At the BEEF-vdW level, neutral V_Sc (next to 4 Ga and 4 Zn) in tetragonal Sc3Zn2Ga (P4/mmm) (24-atom cell) shows a density of electronic states g(E) within roughly 0.4 eV on either side of the Fermi level of 0.824 states/eV per atom.

At the PBEsol level, a neutral Sc-on-Hf antisite (site 2 of 2) in Sc2Hf3NbN6 (C2/m) (36-atom cell, from the pure elements) shows a formation energy E_f of -0.58 eV.

According to mBEEF, monoclinic MoAl4 (Cm) (remark: doubtful: it includes the strain energy of another functional's geometry) has a heat of formation of -0.28 eV/atom.

According to rVV10, a free-standing 2D crystal of rhombohedral In7GaSe8 (R3m) (2 layers) has a calculated VBM–CBM gap of 0.71 eV.

At the r²SCAN level, orthorhombic W2TiVO8 (Imm2) (remark: doubtful: it includes the strain energy of another functional's geometry) shows a heat of formation of -2.49 eV/atom.

According to PBEsol, orthorhombic La2Mn4RhB4 (Fmmm) has a density of electronic states g(E) within roughly 0.4 eV on either side of the Fermi level of 0.682 states/eV per atom, a spin polarisation of the electronic states near the Fermi level of -21.65 %, a maximum spin magnetic moment on a single atom of 1.899 Bohr magnetons and an enthalpy of mixing ΔH_mix from the Fmmm end members La2Mn5B4 and La2Rh5B4 of -21.62 meV per atom.

According to r²SCAN, a vanadium substitutional on Ag in delafossite AgGaO2 (R-3m) (1 in 7) has a substitution energy of -0.05 eV.

At the r²SCAN level, the (010) surface of Mn2Fe3Al3 (Immm) (7.9 Å film) shows a density of electronic states g(E) within roughly 0.2 eV on either side of the Fermi level of 0.960 states/eV per atom, a spin polarisation of the electronic states near the Fermi level of -10.45 % and a maximum spin magnetic moment on a single atom of 2.477 Bohr magnetons.

According to PBEsol, a neutral Hf vacancy in HfTiSb (P4/nmm) (24-atom cell, from the pure elements) has a formation energy E_f of 1.97 eV.

At the r²SCAN level, a (10-10)-oriented surface of rhombohedral YAu4Zn3 (R-3m) (5.1 Å film) (remark: doubtful: it includes the strain energy of another functional's geometry) shows a surface energy per unit area of 0.90 J m-2.

At the r2SCAN+rVV10 level, orthorhombic V6CrOs3Ru2 (Immm) shows a heat of formation of -0.32 eV/atom.

At the PBEsol level, monoclinic NiAu2Sn4 (C2/m) shows an atomic volume of 21.6 Å^3/atom.

According to vdW-DF3-opt2, Nb substituting for Mo in Mo2CSi (P-6m2) (1 in 18) has a density of electronic states g(E) within roughly 0.4 eV on either side of the Fermi level of 0.525 states/eV per atom.

According to HSE06, neutral O_i in rhombohedral La6SnO12 (R-3) (38-atom cell, from the pure elements) (remark: doubtful: it includes the strain energy of another functional's geometry) has a formation energy E_f of 0.06 eV.

According to vdW-DF-C09, B_C (site 1 of 3) in orthorhombic SnSi5C3Ge3 (Pmm2) (1 in 12) has a density of electronic states g(E) within roughly 0.4 eV on either side of the Fermi level of 0.119 states/eV per atom.

According to HSE12, a (110) film of LaNi3Zn2 (about 12 Å thick (on the ordered crystal's own axes), with Pt for the outermost Ni) has a density of electronic states g(E) within roughly 0.2 eV on either side of the Fermi level of 0.333 states/eV per atom.

According to HSE06, a film with its surfaces parallel to the (100) planes of PdAu (about 9 Å thick ({0001} on the underlying hexagonal axes), with Cu for the outermost Au) has an electron work function of 4.90 eV.

At the r²SCAN level, Sc3BC3 (P4/mmm) shows an atomic volume of 12.3 Å^3/atom.

At the PET-OMat-S (machine-learned potential) level, monoclinic Ca2Pd2In3 (C2/m) shows an atomic volume of 23.6 Å^3/atom.

According to HSE06, a neutral As vacancy in Sc3AsTe3 (P21/m) (28-atom cell) has a density of electronic states g(E) within roughly 0.4 eV on either side of the Fermi level of 0.192 states/eV per atom.

According to r²SCAN, cubic Nb4Co3IrPb4 (P-43m) has a θ_D from elastic constants of 293.1 K.

At the r²SCAN level, Nb2W (I4/mmm) shows an atomic volume of 17.2 Å^3/atom.

At the HSE06 level, Au_Pd in tetragonal LaPdGa2Al4 (P4/mmm) (1 in 4) (remark: doubtful: it includes the strain energy of another functional's geometry) shows a substitution energy of 1.27 eV.

At the HSE06 level, Y2NiPdSi (Cm) shows a density of electronic states g(E) within roughly 0.4 eV on either side of the Fermi level of 0.469 states/eV per atom.

Experimentally, Nb2O5 (phase not stated) has a band gap of 3.4 eV (n-type). At the LDA level, triclinic Nb2O5 (P-1) shows a calculated VBM–CBM gap of 2.18 eV.

According to mBEEF, a (100)-oriented surface of tetragonal SrRuAgP (P4/nmm) (7.9 Å film) has an electron work function of 3.81 eV.

According to AK13, Rh_Al (4-fold site) in brownmillerite-type Ca2Al2O5 (1 in 8) has a calculated largest energy gap near the Fermi level of 2.956 eV and a calculated energy gap between occupied and unoccupied states of 0.612 eV.

At the AM05 level, Ti2InN MAX phase shows a density of electronic states g(E) within roughly 0.4 eV on either side of the Fermi level of 0.530 states/eV per atom.

According to LDA, Si_As in B8 AlAs (1 in 36) has a density of electronic states g(E) within roughly 0.4 eV on either side of the Fermi level of 0.257 states/eV per atom.

According to r²SCAN, Sr_Y (next to 12 Y) in hexagonal CaY3 (P-6m2) (1 in 27) has a density of electronic states g(E) within roughly 0.4 eV on either side of the Fermi level of 1.630 states/eV per atom.

According to r²SCAN, neutral V_Cs in monoclinic Cs2Hg3I8 (Cm) (26-atom cell) has a calculated largest energy gap near the Fermi level of 2.150 eV and a calculated energy gap between occupied and unoccupied states of 0.000 eV.

At the r2SCAN+rVV10+SOC level, a neutral Ta-on-Ti antisite (site 2 of 3) in Ti5TaC5 (P-1) (33-atom cell, from the pure elements) (remark: doubtful: it includes the strain energy of another functional's geometry) shows a formation energy E_f of 0.32 eV.